Calculated properties

DFT-LDA run on ThSi2-type YSi2, (1 1 0)-oriented surface, film thickness 13.8 Å finished: computed bandgap energy = 0.00 eV [measured: bulk YSi2 (phase not stated): band gap = 0 eV (metallic, no gap)]
HSE run on MgZr3Co2 (space group P4/mmm), (1 1 0)-oriented surface, film thickness 8.6 Å finished: computed bandgap energy = 0.00 eV
HSE run on Ti5MoZn4 (space group P4/mmm), (110) surface, 6.7 Å film finished: computed bandgap energy = 0.00 eV
HSE run on Al2Ge2O7 (space group Fd-3m) finished: computed bandgap energy = 4.58 eV
HSE run on Sc3RhIn3Sn2 (space group P-62m), (10-10)-oriented surface, film thickness 6.3 Å finished: computed bandgap energy = 0.00 eV
HISS run on Rb2TiCl4Br2 (space group I4/mmm), (1 0 0)-oriented surface, film thickness 10.7 Å finished: computed bandgap energy = 3.72 eV
GAM run on MoInO4 (space group Cmmm), (0 1 0)-oriented surface, film thickness 10.2 Å finished: computed bandgap energy = 0.00 eV
PBEsol+DMFT run on Fe2Co2Pd, (101) slab, thickness t ≈ 11 Å (ordered-cell indices), Ir substitution at the outermost Co sites finished: computed bandgap energy = 0.00 eV